1. wurtzite ZnO (space group P63mc), Ga on Zn's site next to N on O's site, charge +1, spin 1/2, about Cs symmetry, nucleus: Zn with 3 O at 1.96 to 1.99 Å and 1 N at 2.00 Å, 2.0 Å from the atom with the most spin, mean of 2 alike: r2SCAN on HSE06 geometries (remark: the isotropic part lacks core polarization) isotropic part of the zinc-67 hyperfine coupling -18.4 MHz, ⁶⁷Zn anisotropic hyperfine constant b (A∥ = a + 2b) 3.03 MHz